DFT results

Compound, Space group, Theory, Stiffness coefficient c11 [GPa], Stiffness coefficient c12 [GPa], Stiffness coefficient c13 [GPa], Stiffness coefficient c22 [GPa], Stiffness coefficient c23 [GPa], Stiffness coefficient c33 [GPa]
Sr6Ir(CN2)2N3, P2_12_12, r²SCAN, 131, 49.2, 36.3, 102, 37.9, 103